Simulation summary

Task: estimate the DFT-PBEsol result for the (100) surface of SnGeO4 (P-421m) (9.2 Å film).
Answer: surface energy σ 1.1 J m-2

Q: What does PET-OMat-S (machine-learned potential) give for a (100) slab of ScLa3 (Imm2) (t_film = 5.4 Å)?
A: The surface energy σ is 0.8 J m-2.

Task: estimate the PET-OMAD-S (machine-learned potential) result for a (11-20) slab of Zn3Mg2S5 (R3m) (t_film = 5.8 Å).
Answer: surface energy σ 0.5 J m-2

Task: estimate the PET-OMat-S (machine-learned potential) result for a (11-20) slab of In2CTe (R3m) (t_film = 6.0 Å).
Answer: surface energy σ 0.5 J m-2